Simulation summary

When Ba2VSi2O8 (P4bm) is calculated with r2SCAN+U, with HSE06's ε∞, the static ε$_r$ is 10.6.

When tetragonal RuTa$_4$ (121) (I4/m, #87) is calculated with DFT-r2SCAN, the work function Φ is 4.63 eV.